Computed values

GaAl4N2As3 [R3m] (+1.5% biaxial strain in the (0001) plane) was studied in LDA, where its density of states within about 0.2 eV of the Fermi level equals 0.052 states/eV per atom, its energy relative to the unstrained cell equals 4.382 meV/atom and its mean in-plane stress, positive in tension equals 2.699 GPa. L10 IrTa was studied in LDA, where its density of states within about 0.2 eV of the Fermi level equals 0.710 states/eV per atom and its mean Fermi velocity equals 6.614 10⁵ m/s. alpha-SnO [P4/nmm] (-3% uniaxial strain along [110]) was studied in r²SCAN, where its density of states within about 0.2 eV of the Fermi level equals 0.042 states/eV per atom. AsIrLa [I41md, #109] (biaxial ε∥ = -2%, (100) plane) was studied in MN15-L, where its density of states within about 0.2 eV of the Fermi level equals 0.565 states/eV per atom. Within LDA, W3MoRu2 [Cmmm] (on the lattice of Nb3MoRu2) is found to have a density of states within about 0.2 eV of the Fermi level of 0.970 states/eV per atom. Cu4NbRh [F-43m, #216] (under 3 GPa) was studied in HSE06, where its density of states within about 0.2 eV of the Fermi level equals 0.147 states/eV per atom. Within r²SCAN, AgPd3 [Pmm2, #25] is found to have a density of states within about 0.2 eV of the Fermi level of 1.292 states/eV per atom and a mean Fermi velocity of 2.656 10⁵ m/s. Mo5Ti [P-3m1, #164] was studied in GGA-PBEsol (remark: doubtful), where its density of states within about 0.2 eV of the Fermi level equals 0.504 states/eV per atom. Within GGA-PBEsol, AlZn3 [R-3m, #166] is found to have a density of states within about 0.2 eV of the Fermi level of 0.287 states/eV per atom and a mean Fermi velocity of 13.72 10⁵ m/s. D019 Mg3Y was studied in MS0, where its density of states within about 0.2 eV of the Fermi level equals 0.753 states/eV per atom. Within r²SCAN, Al3CuIrMo3 [P3m1, #156] (remark: doubtful: the average over energy may be far from the value at the Fermi level itself, and can even change the other way) is found to have a density of states within about 0.2 eV of the Fermi level of 0.454 states/eV per atom. Within HSEsol, Mo5Ti3 [C2, #5] is found to have a density of states within about 0.2 eV of the Fermi level of 0.641 states/eV per atom. Within rVV10, Ti2MoS4Se2 [P-6m2] is found to have a density of states within about 0.2 eV of the Fermi level of 0.490 states/eV per atom. Within r2SCAN+D3(BJ)-ATM, PdRh2Zn3 [P4/mmm, #123] (biaxial ε∥ = +1%, (100) plane) is found to have a density of states within about 0.2 eV of the Fermi level of 0.369 states/eV per atom, an energy relative to the unstrained cell of 1.778 meV/atom and a mean in-plane stress, positive in tension of 2.183 GPa. Within r2SCAN+SOC, C6Y [R-3m, #166] is found to have a density of states within about 0.2 eV of the Fermi level of 0.213 states/eV per atom. Within HSE06, Cd3SnZn2 [P4/mmm, #123] (remark: doubtful) is found to have a density of states within about 0.2 eV of the Fermi level of 0.269 states/eV per atom.